First-principles data

Compound & Symmetry & System & Functional & Result \\
\hline
TiTa2N3 & I4/mmm & (001) surface, 19.5 Å film & GGA-PBEsol & average nearest-neighbor distance 2.113 angstrom; extent of the slab's atomic coordinates along the surface normal 17.57 angstrom; minimum interatomic distance 2.021 angstrom \\
12R-lead(II) iodide & R-3m & freestanding sheet, 2-layer stack & PBE+D3(BJ) & average nearest-neighbor distance 3.240 angstrom; z$_{max}$ − z$_{min}$ of the atomic positions 10.88 angstrom; mean interlayer distance 7.058 angstrom \\
(010)-oriented C$_4$Hf$_2$NbTi surface & C2/m & 6.4 Å slab & GGA-PBEsol & average nearest-neighbor distance 2.077 angstrom; extent of the slab's atomic coordinates along the surface normal 4.653 angstrom; minimum interatomic distance 2.022 angstrom \\
(100)-oriented CN$_4$Zr$_5$ surface & C2/m & 14.0 Å slab & GGA-PBEsol & average nearest-neighbor distance 2.200 angstrom; extent of the slab's atomic coordinates along the surface normal 12.72 angstrom; minimum interatomic distance 2.044 angstrom \\
(100)-oriented α-diniobium carbide surface & Pnma & 16.3 Å slab & GGA-PBEsol & average nearest-neighbor distance 2.143 angstrom; extent of the slab's atomic coordinates along the surface normal 14.86 angstrom; minimum interatomic distance 2.076 angstrom \\
rutile VO2 & P42/mnm & (001) surface, 5.7 Å film & GGA-PBE & average nearest-neighbor distance 1.777 angstrom; extent of the slab's atomic coordinates along the surface normal 4.494 angstrom; minimum interatomic distance 1.744 angstrom \\
(010)-oriented ordered NbAs$_{0.5}$P$_{0.5}$ surface & Imm2 & 5.1 Å slab & GGA-PBEsol & average nearest-neighbor distance 2.497 angstrom; extent of the slab's atomic coordinates along the surface normal 3.405 angstrom; minimum interatomic distance 2.444 angstrom \\
(010)-oriented α-gallium surface & - & 7.8 Å slab & GGA-PBE & average nearest-neighbor distance 2.679 angstrom; extent of the slab's atomic coordinates along the surface normal 5.627 angstrom; minimum interatomic distance 2.609 angstrom \\
(111)-oriented ruthenium surface & Fm-3m & 17.6 Å slab & GGA-PBE & average nearest-neighbor distance 2.648 angstrom; extent of the slab's atomic coordinates along the surface normal 15.23 angstrom; minimum interatomic distance 2.611 angstrom \\
antimony(III) telluride & R-3m & freestanding sheet, 2-layer stack & PBE+D3(BJ) & average nearest-neighbor distance 3.029 angstrom; z$_{max}$ − z$_{min}$ of the atomic positions 17.37 angstrom; mean interlayer distance 9.992 angstrom \\
(110)-oriented ordered Ge$_{0.5}$Si$_{0.5}$O$_2$ surface & C222$_1$ & 15.2 Å slab & GGA-PBE & average nearest-neighbor distance 1.653 angstrom; extent of the slab's atomic coordinates along the surface normal 14.10 angstrom; minimum interatomic distance 1.610 angstrom \\
(010)-oriented C$_3$HfNbTa surface & Imm2 & 9.0 Å slab & GGA-PBEsol & average nearest-neighbor distance 2.162 angstrom; extent of the slab's atomic coordinates along the surface normal 6.806 angstrom; minimum interatomic distance 2.057 angstrom \\
(110)-oriented CsCl-type AgLi surface & Pm-3m & 8.9 Å slab & r2SCAN meta-GGA & average nearest-neighbor distance 2.713 angstrom; extent of the slab's atomic coordinates along the surface normal 7.291 angstrom; minimum interatomic distance 2.670 angstrom \\
(100)-oriented α-cadmium sulphate surface & - & 9.9 Å slab & GGA-PBE & average nearest-neighbor distance 1.623 angstrom; extent of the slab's atomic coordinates along the surface normal 8.921 angstrom; minimum interatomic distance 1.486 angstrom \\
(10-10)-oriented LiMgP surface & P-62m & 22.7 Å slab & GGA-PBE & average nearest-neighbor distance 2.546 angstrom; extent of the slab's atomic coordinates along the surface normal 21.09 angstrom; minimum interatomic distance 2.432 angstrom \\
(100)-oriented S$_2$TaTi surface & Imm2 & 6.6 Å slab & GGA-PBE & average nearest-neighbor distance 2.432 angstrom; extent of the slab's atomic coordinates along the surface normal 5.230 angstrom; minimum interatomic distance 2.382 angstrom \\
Ta2NbC3 & I4/mmm & (001) surface, 13.4 Å film & GGA-PBEsol & average nearest-neighbor distance 2.168 angstrom; extent of the slab's atomic coordinates along the surface normal 11.27 angstrom; minimum interatomic distance 2.064 angstrom \\
(11-20)-oriented cadmium silicon phosphide surface & R3m & 5.9 Å slab & GGA-PBEsol & average nearest-neighbor distance 2.283 angstrom; extent of the slab's atomic coordinates along the surface normal 4.786 angstrom; minimum interatomic distance 2.167 angstrom \\
Ag3Al4 & C2/m & (100) surface, 11.4 Å film & GGA-PBEsol & average nearest-neighbor distance 2.695 angstrom; extent of the slab's atomic coordinates along the surface normal 10.29 angstrom; minimum interatomic distance 2.648 angstrom \\
(11-20)-oriented C$_2$SiZr surface & R3m & 4.9 Å slab & GGA-PBEsol & average nearest-neighbor distance 1.930 angstrom; extent of the slab's atomic coordinates along the surface normal 3.588 angstrom; minimum interatomic distance 1.818 angstrom \\
(110)-oriented AgAl$_2$Co surface & P4/mmm & 4.0 Å slab & GGA-PBEsol & average nearest-neighbor distance 2.505 angstrom; extent of the slab's atomic coordinates along the surface normal 2.139 angstrom; minimum interatomic distance 2.406 angstrom \\
ordered W$_{0.5}$Mo$_{0.5}$Se$_{1.5}$Te$_{0.25}$S$_{0.25}$ & - & freestanding sheet & GGA-PBEsol & average nearest-neighbor distance 2.490 angstrom; z$_{max}$ − z$_{min}$ of the atomic positions 3.614 angstrom; a-axis lattice constant 6.547 angstrom; cell length b 11.36 angstrom; mean separation ⟨d⟩ between tellurium and its 3 closest neighbors 2.707 angstrom; mean separation ⟨d⟩ between sulfur and its 3 closest neighbors 2.390 angstrom \\
Sn2STe & Cm & (010) surface, 8.5 Å film & GGA-PBEsol & average nearest-neighbor distance 2.723 angstrom; extent of the slab's atomic coordinates along the surface normal 6.524 angstrom; minimum interatomic distance 2.634 angstrom \\
(11-20)-oriented ordered Cd$_{0.5}$Zn$_{0.5}$Se surface & P3m1 & 12.4 Å slab & r2SCAN meta-GGA & average nearest-neighbor distance 2.476 angstrom; extent of the slab's atomic coordinates along the surface normal 11.10 angstrom; minimum interatomic distance 2.377 angstrom \\
(10-10)-oriented Mo$_3$N$_4$Ta surface & P-3m1 & 9.9 Å slab & GGA-PBEsol & average nearest-neighbor distance 2.119 angstrom; extent of the slab's atomic coordinates along the surface normal 8.793 angstrom; minimum interatomic distance 2.073 angstrom \\
TiSi & Fm-3m & (110) surface, 8.9 Å film & GGA-PBEsol & average nearest-neighbor distance 2.486 angstrom; extent of the slab's atomic coordinates along the surface normal 7.558 angstrom; minimum interatomic distance 2.429 angstrom \\
(100)-oriented GaSbTi surface & Fdd2 & 5.3 Å slab & GGA-PBEsol & average nearest-neighbor distance 2.600 angstrom; extent of the slab's atomic coordinates along the surface normal 3.615 angstrom; minimum interatomic distance 2.575 angstrom \\
Ga$_2$In$_4$S$_3$Se$_3$ & - & freestanding sheet & GGA-PBE & average nearest-neighbor distance 2.520 angstrom; z$_{max}$ − z$_{min}$ of the atomic positions 5.310 angstrom; a-axis lattice constant 3.896 angstrom; cell length b 20.25 angstrom; mean separation ⟨d⟩ between selenium and its 3 closest neighbors 2.603 angstrom; mean separation ⟨d⟩ between sulfur and its 3 closest neighbors 2.508 angstrom \\
(11-20)-oriented scandium aluminate surface & R3c & 7.6 Å slab & GGA-PBEsol & average nearest-neighbor distance 1.895 angstrom; extent of the slab's atomic coordinates along the surface normal 6.645 angstrom; minimum interatomic distance 1.806 angstrom \\
(11-20)-oriented Cd$_2$MgSeTe$_2$ surface & P3m1 & 9.1 Å slab & GGA-PBE & average nearest-neighbor distance 2.699 angstrom; extent of the slab's atomic coordinates along the surface normal 7.594 angstrom; minimum interatomic distance 2.550 angstrom \\
RuCoPtNi & P4mm & (110) surface, 7.4 Å film & GGA-PBEsol & average nearest-neighbor distance 2.465 angstrom; extent of the slab's atomic coordinates along the surface normal 5.641 angstrom; minimum interatomic distance 2.419 angstrom \\
(110)-oriented rock-salt hafnium nitride surface & Fm-3m & 9.5 Å slab & DFT-LDA & average nearest-neighbor distance 2.167 angstrom; extent of the slab's atomic coordinates along the surface normal 7.743 angstrom; minimum interatomic distance 2.125 angstrom \\